* slab model of the tetragonal ZrO2 (101) surface (P42/nmc, free-standing, 5 cation layers), hkl in the 3.6 × 3.6 × 5.2 Å cell setting, 2 H2O/45 Å² adsorbed on each face: one-shot HSE06 on r2SCAN+rVV10 orbitals and geometries (remark: not checked against measurements; sensitive to the arrangement of H; the k-mesh can miss a band edge) electron affinity E_vac − EC (bulk EC, avg. of both faces) 1.90 eV